Formula, Space group, Functional, ρ [g cm⁻³], Mean NN distance [Å], a-axis length [Å], Unit cell dimension c [Å], "⟨dNN⟩ (V site, 6-fold coordination) [Å]"
trigonal V2SSe2Te, "P3m1, No. 156", r²SCAN+rVV10, 5.473, 2.486, 3.432, 12.48, 2.521